- CeMnAl$_{2}$ in Cmcm: r2SCAN Bader partial charge averaged over Ce sites 0.90 e, Bader partial charge averaged over Mn sites -1.49 e, Bader partial charge averaged over Al sites 0.29 e
- SrLaMnFeO6 in Pmma: r2SCAN+U shifted to the HSE06 gap refractive index along the a axis at 589 nm 2.74, refractive index at 589 nm for light polarized along b 2.62, refractive index at 589 nm for light polarized along c 2.77